- Pt2 S6 Ti1 (P3̄m1): DFT-PBE (remark: doubtful: it includes the strain energy of another functional's geometry) formation energy -0.68 eV per atom